Calculated properties

layered hexagonal (held flat) AlN, clamped to the wurtzite phase's (0001) plane at -1% biaxial strain by LDA (remark: not checked against measurements) → energy relative to the wurtzite film 490.9 meV per formula unit
Al0.67Sc0.33N, layered hexagonal, buckling suppressed by constraint, La dopant on 16.7% of cation sites, clamped to the wurtzite phase's (0001) plane at +1% biaxial strain, one quasi-random Al24Sc16La8N48 cell by PBEsol (remark: not checked against measurements) → energy relative to the wurtzite film 177.1 meV per formula unit
ZnO, layered hexagonal, buckling suppressed by constraint, Mg dopant on 66.7% of cation sites, clamped to the wurtzite phase's (0001) plane at -1% biaxial strain, one quasi-random Mg32Zn16O48 cell by r2SCAN (remark: not checked against measurements) → energy relative to the wurtzite film 206.9 meV per formula unit
layered hexagonal (held flat) Al0.67Sc0.33N with Ga on 8.33% of the cation sites, clamped to the wurtzite phase's (0001) plane at 0% biaxial strain, one quasi-random Al28Sc16Ga4N48 cell by r2SCAN+rVV10 (remark: not checked against measurements) → energy relative to the wurtzite film 244.8 meV per formula unit
Al0.67Sc0.33N, layered hexagonal, buckling suppressed by constraint, La dopant on 8.33% of cation sites, clamped to the wurtzite phase's (0001) plane at 0% biaxial strain, one quasi-random Al28Sc16La4N48 cell by LDA (remark: not checked against measurements) → energy relative to the wurtzite film 264.9 meV per formula unit
layered hexagonal (held flat) GaN, clamped to the wurtzite phase's (0001) plane at +1% biaxial strain by RPA@r2SCAN on r2SCAN+rVV10 geometries (remark: not checked against measurements) → energy relative to the wurtzite film 544.1 meV per formula unit
GaN, layered hexagonal, buckling suppressed by constraint, Lu dopant on 8.33% of cation sites, clamped to the wurtzite phase's (0001) plane at 0% biaxial strain, one quasi-random Ga44Lu4N48 cell by LDA (remark: not checked against measurements) → energy relative to the wurtzite film 514.2 meV per formula unit
layered hexagonal (held flat) AlN with B on 8.33% of the cation sites, clamped to the wurtzite phase's (0001) plane at -3% biaxial strain, one quasi-random Al44B4N48 cell by HSE06 on r2SCAN+rVV10 geometries (remark: not checked against measurements) → energy relative to the wurtzite film 582.1 meV per formula unit
layered hexagonal (held flat) GaN with La on 16.7% of the cation sites, clamped to the wurtzite phase's (0001) plane at +1% biaxial strain, one quasi-random Ga40La8N48 cell by HSE06 on r2SCAN+rVV10 geometries (remark: not checked against measurements) → energy relative to the wurtzite film 421.0 meV per formula unit
ZnO, layered hexagonal, buckling suppressed by constraint, Mg dopant on 33.3% of cation sites, clamped to the wurtzite phase's (0001) plane at -1% biaxial strain, one quasi-random Zn32Mg16O48 cell by HSE06 on r2SCAN+rVV10 geometries (remark: not checked against measurements) → energy relative to the wurtzite film 311.4 meV per formula unit
layered hexagonal (held flat) AlN with Zn on 8.33% of the cation sites and Si on 8.33% of the cation sites, clamped to the wurtzite phase's (0001) plane at -1% biaxial strain, one quasi-random Al40Zn4Si4N48 cell by r2SCAN+rVV10 (remark: not checked against measurements) → energy relative to the wurtzite film 532.0 meV per formula unit
GaN, layered hexagonal, buckling suppressed by constraint, B dopant on 8.33% of cation sites, clamped to the wurtzite phase's (0001) plane at -3% biaxial strain, one quasi-random Ga44B4N48 cell by r2SCAN+rVV10 (remark: not checked against measurements) → energy relative to the wurtzite film 566.4 meV per formula unit
AlN, layered hexagonal, buckling suppressed by constraint, La dopant on 8.33% of cation sites, clamped to the wurtzite phase's (0001) plane at -2% biaxial strain, one quasi-random Al44La4N48 cell by PBEsol (remark: not checked against measurements) → energy relative to the wurtzite film 522.7 meV per formula unit
AlN, layered hexagonal, buckling suppressed by constraint, Gd dopant on 16.7% of cation sites, clamped to the wurtzite phase's (0001) plane at -2% biaxial strain, one quasi-random Al40Gd8N48 cell by PBEsol (remark: not checked against measurements) → energy relative to the wurtzite film 517.4 meV per formula unit
Al0.75Sc0.25N, layered hexagonal, buckling suppressed by constraint, B dopant on 8.33% of cation sites, clamped to the wurtzite phase's (0001) plane at -3% biaxial strain, one quasi-random Al32Sc12B4N48 cell by r2SCAN+rVV10 (remark: not checked against measurements) → energy relative to the wurtzite film 345.4 meV per formula unit
layered hexagonal (held flat) GaN with Sc on 16.7% of the cation sites, clamped to the wurtzite phase's (0001) plane at 0% biaxial strain, one quasi-random Ga40Sc8N48 cell by r2SCAN (remark: not checked against measurements) → energy relative to the wurtzite film 445.9 meV per formula unit
layered hexagonal (held flat) AlN with Lu on 8.33% of the cation sites, clamped to the wurtzite phase's (0001) plane at +3% biaxial strain, one quasi-random Al44Lu4N48 cell by r2SCAN (remark: not checked against measurements) → energy relative to the wurtzite film 204.1 meV per formula unit
layered hexagonal (held flat) GaN with In on 33.3% of the cation sites, clamped to the wurtzite phase's (0001) plane at -2% biaxial strain, one quasi-random Ga32In16N48 cell by PBEsol (remark: not checked against measurements) → energy relative to the wurtzite film 578.0 meV per formula unit
AlN with dual cation substitution by Ca (8.33%) and Si (8.33%) in the layered-hexagonal (h-BN-type) phase, layers held planar, clamped to the wurtzite phase's (0001) plane at -3% biaxial strain, one quasi-random Al40Ca4Si4N48 cell by r2SCAN (remark: not checked against measurements) → energy relative to the wurtzite film 631.9 meV per formula unit
layered hexagonal (held flat) GaN with Y on 8.33% of the cation sites, clamped to the wurtzite phase's (0001) plane at -1% biaxial strain, one quasi-random Ga44Y4N48 cell by HSE06 on r2SCAN+rVV10 geometries (remark: not checked against measurements) → energy relative to the wurtzite film 548.1 meV per formula unit
AlN, layered hexagonal, buckling suppressed by constraint, Lu dopant on 16.7% of cation sites, clamped to the wurtzite phase's (0001) plane at +2% biaxial strain, one quasi-random Al40Lu8N48 cell by r2SCAN+rVV10 (remark: not checked against measurements) → energy relative to the wurtzite film 250.1 meV per formula unit
Al0.67Sc0.33N, layered hexagonal, buckling suppressed by constraint, Ga dopant on 16.7% of cation sites, clamped to the wurtzite phase's (0001) plane at +3% biaxial strain, one quasi-random Al24Sc16Ga8N48 cell by HSE06 on r2SCAN+rVV10 geometries (remark: not checked against measurements) → energy relative to the wurtzite film 108.7 meV per formula unit
AlN, layered hexagonal, buckling suppressed by constraint, B dopant on 16.7% of cation sites, clamped to the wurtzite phase's (0001) plane at -3% biaxial strain, one quasi-random Al40B8N48 cell by HSE06 on r2SCAN+rVV10 geometries (remark: not checked against measurements) → energy relative to the wurtzite film 464.0 meV per formula unit
GaN, layered hexagonal, buckling suppressed by constraint, Sc dopant on 25% of cation sites, clamped to the wurtzite phase's (0001) plane at 0% biaxial strain, one quasi-random Ga36Sc12N48 cell by PBEsol (remark: not checked against measurements) → energy relative to the wurtzite film 362.9 meV per formula unit